Relaxed structures from a DFT study of Co on Si's site at the 30° Shockley partial in Si (Fd-3m)

They can include metastable forms and reference structures, such as a clean host or a free molecule. Learned potentials proposed many of the starting structures, and made any amorphous part.

The defect in the dipole's cell (CoSi575, net moment 1 μB), relaxed in r2SCAN:
576
Lattice="20.5541 -18.8822 0.9265 19.5229 18.8822 -0.7957 0 0 15.3992" pbc="T T T"
Si 11.992 9.029 -0.307
Si 27.567 9.825 -0.271
Si 16.502 5.884 -0.151
Si 25.383 6.67 -0.178
Si 25.363 9.019 -0.188
Si 14.233 9.81 -0.196
Si 14.259 12.178 -0.178
Si 16.553 3.526 -0.087
Si 23.228 3.528 -0.072
Si 23.173 5.881 -0.126
Si 18.727 6.665 -0.123
Si 18.707 9.022 -0.137
Si 20.931 9.806 -0.135
Si 20.939 12.163 -0.106
Si 23.158 12.95 -0.133
Si 16.501 12.954 -0.114
Si 23.192 15.307 -0.066
Si 21.02 2.737 -0.047
Si 16.559 15.314 -0.041
Si 18.801 16.109 -0.017
Si 12.379 -0.412 0.138
Si 18.915 -0.402 0.079
Si 14.552 0.388 0.065
Si 21.12 0.383 0.061
Si 12.422 -2.779 0.26
Si 25.759 -2.748 0.255
Si 28.088 -6.66 0.41
Si 10.287 -6.035 0.429
Si 10.283 -3.726 0.432
Si 30.329 -3.444 0.447
Si 30.324 -5.835 0.508
Si 8.046 -6.726 0.552
Si 5.875 -2.77 0.67
Si 32.599 -2.716 0.83
Si 5.949 -0.388 0.851
Si 3.785 0.418 0.945
Si 39.551 -0.405 1.066
Si 37.36 0.399 1.118
Si 4.059 2.776 1.172
Si 32.82 -0.375 1.281
Si 6.329 3.534 1.25
Si 6.371 5.899 1.33
Si 33.115 3.609 1.43
Si 33.133 5.947 1.474
Si 8.622 6.649 1.527
Si 28.701 6.717 1.605
Si 28.685 9.055 1.625
Si 10.868 9.841 1.59
Si 9.185 -0.624 1.716
Si 10.95 2.693 1.682
Si 30.906 2.874 1.65
Si 13.137 5.878 1.684
Si 26.506 5.895 1.736
Si 15.36 9.028 1.74
Si 24.255 9.799 1.748
Si 13.175 3.515 1.763
Si 26.549 3.542 1.787
Si 19.844 5.878 1.811
Si 15.369 6.665 1.759
Si 22.061 6.662 1.8
Si 22.039 9.016 1.787
Si 17.591 9.809 1.785
Si 24.253 12.148 1.774
Si 17.607 12.169 1.813
Si 19.837 12.954 1.829
Si 28.83 -0.379 1.944
Si 24.479 0.388 1.94
Si 17.682 2.739 1.863
Si 24.351 2.742 1.852
Si 19.898 3.522 1.868
Si 19.886 15.312 1.901
Si 22.112 16.109 1.883
Si 15.596 -0.4 2.038
Si 22.274 -0.404 1.977
Si 11.246 0.367 2.036
Si 17.804 0.385 2.003
Si 17.963 -16.114 2.093
Si 20.189 -15.316 2.076
Si 20.237 -12.959 2.147
Si 20.178 -3.538 2.11
Si 15.724 -2.753 2.121
Si 22.395 -2.757 2.12
Si 15.821 -12.157 2.197
Si 22.465 -12.173 2.176
Si 15.818 -9.808 2.216
Si 22.479 -9.816 2.218
Si 18.033 -9.025 2.171
Si 18.014 -6.673 2.171
Si 24.706 -6.678 2.231
Si 13.568 -5.905 2.234
Si 20.231 -5.891 2.166
Si 13.526 -3.552 2.187
Si 26.902 -3.528 2.222
Si 11.384 -9.065 2.338
Si 24.711 -9.04 2.264
Si 26.938 -5.892 2.307
Si 9.169 -2.884 2.325
Si 29.126 -2.705 2.302
Si 30.89 0.614 2.263
Si 29.187 -9.851 2.419
Si 11.373 -6.727 2.365
Si 31.449 -6.659 2.468
Si 6.941 -5.955 2.497
Si 6.96 -3.616 2.544
Si 33.699 -5.905 2.664
Si 33.744 -3.539 2.738
Si 7.256 0.367 2.698
Si 36.012 -2.772 2.817
Si 2.715 -0.403 2.86
Si 0.525 0.403 2.911
Si 36.289 -0.417 3.037
Si 34.124 0.383 3.129
Si 7.477 2.708 3.155
Si 34.198 2.765 3.306
Si 32.028 6.717 3.419
Si 9.748 3.433 3.539
Si 29.792 3.716 3.542
Si 9.753 5.825 3.483
Si 29.788 6.024 3.541
Si 11.993 9.03 3.538
Si 11.988 6.649 3.581
Si 27.582 9.81 3.581
Si 14.318 2.735 3.729
Si 27.653 2.767 3.714
Si 16.496 5.881 3.701
Si 23.183 5.879 3.722
Si 18.722 6.663 3.728
Si 25.393 6.672 3.67
Si 18.708 9.021 3.712
Si 25.369 9.023 3.663
Si 14.232 9.813 3.652
Si 20.932 9.807 3.715
Si 14.253 12.183 3.677
Si 20.945 12.165 3.742
Si 16.496 12.955 3.741
Si 23.167 12.952 3.715
Si 27.695 0.399 3.84
Si 21.027 2.736 3.802
Si 16.545 3.523 3.767
Si 23.235 3.524 3.776
Si 16.547 15.316 3.818
Si 23.214 15.311 3.779
Si 18.787 16.11 3.84
Si 18.958 -0.405 3.92
Si 25.524 -0.403 3.914
Si 14.439 0.385 3.947
Si 21.161 0.382 3.9
Si 21.273 -16.111 3.996
Si 16.882 -15.313 4.041
Si 23.51 -15.304 4.034
Si 16.846 -3.538 4.045
Si 19.058 -2.762 4.028
Si 12.226 -0.429 4.045
Si 16.916 -12.957 4.104
Si 23.563 -12.936 4.116
Si 19.135 -12.169 4.079
Si 19.132 -9.812 4.094
Si 14.702 -9.027 4.146
Si 21.352 -9.032 4.15
Si 14.688 -6.679 4.147
Si 21.342 -6.68 4.102
Si 16.896 -5.888 4.093
Si 23.57 -5.904 4.14
Si 23.523 -3.548 4.068
Si 12.414 -2.775 4.119
Si 25.743 -2.75 4.109
Si 25.81 -12.182 4.175
Si 12.501 -9.834 4.234
Si 25.81 -9.818 4.217
Si 28.063 -9.04 4.321
Si 28.089 -6.661 4.259
Si 10.244 -5.915 4.288
Si 10.224 -3.554 4.297
Si 30.343 -3.453 4.29
Si 8.045 -6.726 4.404
Si 30.329 -5.842 4.354
Si 5.917 -2.79 4.512
Si 6.13 -0.427 4.637
Si 32.628 -2.733 4.66
Si 3.922 0.397 4.745
Si 30.934 0.61 4.719
Si 32.987 -0.402 5.029
Si 39.491 -0.403 4.957
Si 37.298 0.399 5.021
Si 4.082 2.762 5.006
Si 6.346 3.523 5.081
Si 6.384 5.891 5.169
Si 33.133 3.612 5.252
Si 33.14 5.949 5.321
Si 30.932 2.863 5.373
Si 8.631 6.647 5.369
Si 10.875 9.843 5.434
Si 10.922 2.681 5.547
Si 13.127 5.869 5.536
Si 28.696 6.72 5.505
Si 28.688 9.057 5.503
Si 13.159 3.501 5.617
Si 26.541 3.542 5.639
Si 26.499 5.896 5.593
Si 15.362 6.659 5.61
Si 22.062 6.661 5.646
Si 15.357 9.023 5.587
Si 22.038 9.015 5.635
Si 17.59 9.804 5.633
Si 24.253 9.797 5.598
Si 24.249 12.146 5.628
Si 28.986 -0.361 5.693
Si 17.686 2.74 5.709
Si 24.343 2.738 5.711
Si 19.901 3.523 5.715
Si 19.846 5.879 5.658
Si 17.611 12.165 5.66
Si 19.841 12.953 5.675
Si 19.894 15.312 5.743
Si 22.122 16.111 5.723
Si 15.632 -0.402 5.845
Si 17.829 0.386 5.823
Si 24.441 0.382 5.835
Si 20.18 -15.314 5.933
Si 22.245 -0.414 5.858
Si 17.954 -16.112 5.953
Si 20.233 -12.956 6.001
Si 15.826 -12.153 6.042
Si 18.008 -9.02 6.008
Si 18.003 -6.671 6.017
Si 20.231 -5.927 6.035
Si 13.533 -3.557 6.037
Si 20.175 -3.56 5.969
Si 15.73 -2.756 5.965
Si 22.387 -2.771 5.976
Si 11.089 0.348 5.986
Si 22.445 -12.136 6.053
Si 15.801 -9.807 6.062
Si 24.669 -9.032 6.145
Si 24.711 -6.675 6.081
Si 13.574 -5.909 6.079
Si 26.915 -3.516 6.067
Si 29.152 -2.693 6.137
Si 22.384 -9.753 6.164
Si 11.388 -9.068 6.169
Si 11.377 -6.731 6.168
Si 26.946 -5.883 6.154
Si 29.201 -9.852 6.26
Si 31.446 -6.656 6.321
Si 9.142 -2.873 6.303
Si 6.935 -5.958 6.352
Si 6.942 -3.621 6.423
Si 33.692 -5.897 6.522
Si 33.731 -3.529 6.604
Si 35.994 -2.763 6.677
Si 2.777 -0.4 6.657
Si 0.585 0.405 6.72
Si 7.09 0.396 6.652
Si 36.154 -0.398 6.933
Si 9.14 -0.621 6.96
Si 33.949 0.427 7.042
Si 7.448 2.726 7.025
Si 34.165 2.792 7.163
Si 9.746 5.831 7.336
Si 32.03 6.715 7.268
Si 9.733 3.443 7.395
Si 29.849 3.54 7.378
Si 29.83 5.903 7.384
Si 11.985 6.65 7.432
Si 11.994 9.03 7.385
Si 27.567 9.824 7.432
Si 16.501 5.886 7.55
Si 25.383 6.668 7.523
Si 25.362 9.018 7.514
Si 14.234 9.81 7.5
Si 14.259 12.178 7.521
Si 27.844 0.409 7.634
Si 14.331 2.735 7.575
Si 27.657 2.757 7.556
Si 16.552 3.528 7.615
Si 23.227 3.525 7.628
Si 23.173 5.879 7.574
Si 18.726 6.665 7.577
Si 18.707 9.023 7.562
Si 20.931 9.806 7.565
Si 20.939 12.163 7.594
Si 16.502 12.954 7.585
Si 23.158 12.951 7.567
Si 23.192 15.308 7.634
Si 25.628 -0.412 7.733
Si 21.019 2.735 7.653
Si 16.56 15.314 7.658
Si 18.801 16.111 7.682
Si 21.289 -16.107 7.838
Si 12.379 -0.412 7.839
Si 18.916 -0.408 7.78
Si 14.551 0.388 7.766
Si 21.119 0.379 7.761
Si 16.871 -15.301 7.895
Si 23.529 -15.314 7.863
Si 23.58 -12.952 7.948
Si 19.154 -12.125 7.922
Si 19.227 -9.741 7.869
Si 21.342 -6.831 7.936
Si 16.893 -5.894 7.948
Si 23.515 -3.571 7.917
Si 16.839 -3.541 7.9
Si 19.05 -2.764 7.876
Si 16.925 -12.936 7.955
Si 25.825 -12.189 8.013
Si 25.846 -9.82 8.048
Co 21.364 -9.075 8.046
Si 14.709 -9.033 8.006
Si 14.682 -6.683 8.002
Si 23.557 -5.949 7.992
Si 12.422 -2.779 7.962
Si 25.747 -2.769 7.955
Si 12.494 -9.82 8.09
Si 28.089 -6.66 8.108
Si 10.287 -6.035 8.131
Si 10.283 -3.727 8.133
Si 30.329 -3.443 8.145
Si 28.085 -9.041 8.157
Si 30.324 -5.835 8.207
Si 8.047 -6.726 8.253
Si 5.876 -2.771 8.37
Si 32.6 -2.713 8.528
Si 5.95 -0.389 8.549
Si 3.786 0.416 8.641
Si 39.551 -0.402 8.765
Si 37.362 0.406 8.817
Si 4.063 2.771 8.864
Si 6.333 3.533 8.947
Si 32.822 -0.371 8.98
Si 6.378 5.898 9.025
Si 33.118 3.612 9.129
Si 33.139 5.951 9.173
Si 8.628 6.649 9.224
Si 30.909 2.876 9.349
Si 28.7 6.716 9.305
Si 28.688 9.055 9.328
Si 10.878 9.842 9.283
Si 9.185 -0.624 9.416
Si 10.95 2.694 9.382
Si 13.136 5.88 9.383
Si 26.505 5.893 9.435
Si 15.358 9.029 9.439
Si 24.253 9.799 9.448
Si 13.174 3.516 9.462
Si 26.548 3.539 9.487
Si 19.843 5.878 9.511
Si 15.368 6.667 9.459
Si 22.06 6.662 9.5
Si 22.037 9.015 9.487
Si 17.59 9.809 9.484
Si 24.253 12.149 9.473
Si 17.607 12.17 9.513
Si 19.836 12.955 9.528
Si 28.831 -0.378 9.643
Si 24.477 0.382 9.639
Si 17.681 2.738 9.562
Si 24.35 2.738 9.551
Si 19.898 3.522 9.567
Si 19.886 15.313 9.6
Si 22.111 16.111 9.582
Si 15.596 -0.402 9.739
Si 22.273 -0.412 9.675
Si 11.246 0.368 9.736
Si 17.803 0.384 9.701
Si 17.969 -16.105 9.791
Si 20.192 -15.298 9.771
Si 20.25 -12.934 9.837
Si 18.086 -9.023 9.844
Si 20.188 -3.568 9.796
Si 15.725 -2.756 9.823
Si 22.396 -2.768 9.818
Si 15.83 -12.152 9.894
Si 22.475 -12.141 9.863
Si 15.852 -9.805 9.905
Si 22.53 -9.76 9.851
Si 18.017 -6.676 9.87
Si 24.717 -6.688 9.932
Si 13.57 -5.907 9.936
Si 20.246 -5.941 9.852
Si 13.526 -3.553 9.888
Si 26.903 -3.529 9.921
Si 11.388 -9.065 10.043
Si 24.76 -9.045 9.985
Si 26.944 -5.89 10.007
Si 9.168 -2.884 10.025
Si 29.127 -2.704 10.001
Si 30.892 0.616 9.961
Si 29.204 -9.85 10.111
Si 11.375 -6.727 10.066
Si 31.452 -6.657 10.166
Si 6.941 -5.955 10.197
Si 6.959 -3.616 10.245
Si 33.701 -5.903 10.363
Si 33.746 -3.537 10.437
Si 7.256 0.367 10.398
Si 36.014 -2.769 10.516
Si 2.715 -0.4 10.559
Si 0.525 0.408 10.608
Si 36.291 -0.414 10.735
Si 34.126 0.386 10.829
Si 7.477 2.708 10.854
Si 34.202 2.767 11.005
Si 32.032 6.718 11.118
Si 9.748 3.434 11.239
Si 29.793 3.718 11.241
Si 9.754 5.826 11.182
Si 29.79 6.026 11.24
Si 11.994 9.031 11.238
Si 11.989 6.65 11.281
Si 27.581 9.81 11.281
Si 14.317 2.735 11.429
Si 27.655 2.768 11.413
Si 16.495 5.881 11.401
Si 23.183 5.878 11.421
Si 18.721 6.663 11.427
Si 25.393 6.672 11.369
Si 18.705 9.022 11.411
Si 25.368 9.022 11.362
Si 14.232 9.814 11.352
Si 20.929 9.807 11.414
Si 14.253 12.184 11.376
Si 20.944 12.166 11.441
Si 16.496 12.956 11.441
Si 23.166 12.953 11.414
Si 27.697 0.401 11.54
Si 21.027 2.735 11.5
Si 16.544 3.522 11.466
Si 23.235 3.523 11.474
Si 16.548 15.317 11.517
Si 23.213 15.312 11.478
Si 18.788 16.111 11.538
Si 18.961 -0.412 11.611
Si 25.526 -0.401 11.614
Si 14.438 0.385 11.647
Si 21.162 0.38 11.597
Si 21.275 -16.103 11.69
Si 16.885 -15.309 11.74
Si 23.516 -15.309 11.719
Si 16.85 -3.544 11.746
Si 19.063 -2.772 11.715
Si 12.225 -0.429 11.745
Si 16.924 -12.952 11.803
Si 23.576 -12.945 11.795
Si 19.143 -12.163 11.774
Si 19.165 -9.808 11.785
Si 14.731 -9.029 11.844
Si 21.392 -9.037 11.804
Si 14.695 -6.682 11.847
Si 21.357 -6.686 11.803
Si 16.904 -5.895 11.797
Si 23.581 -5.903 11.835
Si 23.528 -3.547 11.768
Si 12.414 -2.775 11.819
Si 25.746 -2.748 11.808
Si 25.823 -12.185 11.871
Si 12.521 -9.833 11.932
Si 25.875 -9.821 11.915
Si 28.105 -9.039 12.019
Si 28.097 -6.66 11.959
Si 10.244 -5.915 11.988
Si 10.224 -3.554 11.997
Si 30.346 -3.451 11.989
Si 8.044 -6.725 12.104
Si 30.334 -5.839 12.054
Si 5.916 -2.789 12.212
Si 6.129 -0.426 12.337
Si 32.63 -2.732 12.358
Si 3.922 0.399 12.444
Si 30.936 0.612 12.417
Si 32.987 -0.401 12.726
Si 39.492 -0.402 12.654
Si 37.299 0.4 12.72
Si 4.081 2.765 12.703
Si 6.346 3.521 12.782
Si 6.387 5.888 12.869
Si 33.135 3.614 12.951
Si 33.143 5.952 13.019
Si 30.934 2.865 13.071
Si 8.633 6.646 13.071
Si 10.882 9.843 13.14
Si 10.921 2.681 13.248
Si 13.126 5.869 13.237
Si 28.698 6.722 13.203
Si 28.691 9.058 13.199
Si 13.158 3.501 13.317
Si 26.543 3.546 13.337
Si 26.501 5.898 13.292
Si 15.361 6.659 13.31
Si 22.062 6.661 13.345
Si 15.354 9.023 13.288
Si 22.037 9.015 13.334
Si 17.589 9.805 13.334
Si 24.252 9.797 13.297
Si 24.248 12.146 13.327
Si 28.988 -0.358 13.393
Si 17.687 2.737 13.405
Si 24.346 2.743 13.41
Si 19.902 3.523 13.413
Si 19.846 5.878 13.357
Si 17.611 12.165 13.359
Si 19.84 12.954 13.375
Si 19.894 15.313 13.442
Si 22.122 16.112 13.423
Si 15.632 -0.403 13.543
Si 17.831 0.382 13.518
Si 24.445 0.389 13.534
Si 20.183 -15.312 13.631
Si 22.249 -0.406 13.556
Si 17.955 -16.112 13.651
Si 20.237 -12.955 13.696
Si 15.83 -12.153 13.741
Si 22.467 -12.168 13.724
Si 18.049 -9.026 13.719
Si 18.017 -6.674 13.723
Si 20.234 -5.895 13.718
Si 13.534 -3.558 13.735
Si 20.178 -3.542 13.662
Si 15.732 -2.757 13.663
Si 22.393 -2.758 13.672
Si 11.088 0.349 13.686
Si 15.831 -9.804 13.765
Si 22.492 -9.812 13.753
Si 24.726 -9.034 13.811
Si 24.718 -6.671 13.778
Si 13.576 -5.91 13.777
Si 26.92 -3.512 13.767
Si 29.155 -2.69 13.837
Si 11.394 -9.068 13.862
Si 11.379 -6.732 13.866
Si 26.952 -5.88 13.853
Si 29.213 -9.853 13.969
Si 31.447 -6.656 14.022
Si 9.141 -2.872 14.003
Si 6.934 -5.958 14.051
Si 6.941 -3.62 14.123
Si 33.693 -5.897 14.222
Si 33.731 -3.528 14.303
Si 35.994 -2.763 14.377
Si 2.777 -0.399 14.358
Si 0.584 0.403 14.42
Si 7.089 0.396 14.353
Si 36.153 -0.399 14.632
Si 9.139 -0.62 14.66
Si 33.945 0.422 14.741
Si 7.445 2.726 14.727
Si 34.159 2.784 14.863
Si 9.744 5.831 15.039
Si 32.031 6.717 14.966
Si 9.731 3.442 15.097
Si 29.852 3.544 15.077
Si 29.832 5.905 15.083
Si 11.983 6.649 15.134
Si 27.85 0.418 15.333
Si 14.332 2.735 15.274
Si 27.661 2.764 15.255
Si 25.638 -0.398 15.432
Si 21.288 -16.111 15.536
Si 16.862 -15.315 15.595
Si 23.528 -15.318 15.565
Si 23.58 -12.959 15.646
Si 19.132 -12.171 15.63
Si 19.147 -9.814 15.647
Si 16.894 -5.893 15.647
Si 16.841 -3.539 15.598
Si 23.533 -3.538 15.615
Si 19.049 -2.754 15.574
Si 16.91 -12.958 15.656
Si 25.823 -12.191 15.714
Si 25.843 -9.823 15.749
Si 14.709 -9.033 15.7
Si 21.37 -9.031 15.678
Si 14.683 -6.684 15.7
Si 21.355 -6.676 15.652
Si 23.582 -5.895 15.685
Si 12.495 -9.819 15.785
Si 28.082 -9.04 15.86
